Calculated properties

Cu (111), bare, reaction [C5H4N]* + HfI4 → I* + [C5H4N]HfI3* at a full inhibitor layer of pyridine (bound by pyridine → C5H4N* + ½ H2; 4.7 per nm²), less one molecule per cell,, 1.48 nm² cell | rev-vdW-DF2//r²SCAN+rVV10 (remark: not checked against measurements; a product has no bond to the surface, and might desorb) | reaction energy to the adsorbed products, relative to the separated reactants -1.61 eV